CuHF$_{3}$ (P2$_{1}$/c) was studied in r2SCAN shifted to the HSE06 gap, where its lowest photon energy with direct absorption coefficient α$_{dir}$ ≥ 1 μm⁻¹ equals 5.09 eV, its calculated absorption onset energy minus bandgap equals 0.02 eV, its lowest photon energy with direct absorption coefficient α$_{dir}$ ≥ 10 μm⁻¹ equals 5.15 eV, its α$_{dir}$(589 nm) equals 0.00 per μm and its theoretical maximum power conversion efficiency of a 0.5 μm thick solar cell from direct absorption equals 0.0 %.

Ca2PbZrO6 (R3) was studied in r2SCAN shifted to the HSE06 gap, where its lowest photon energy with direct absorption coefficient α$_{dir}$ ≥ 1 μm⁻¹ equals 4.21 eV, its calculated absorption onset energy minus bandgap equals 0.21 eV, its lowest photon energy with direct absorption coefficient α$_{dir}$ ≥ 10 μm⁻¹ equals 4.43 eV, its α$_{dir}$(589 nm) equals 0.00 per μm and its theoretical maximum power conversion efficiency of a 0.5 μm thick solar cell from direct absorption equals 0.0 %.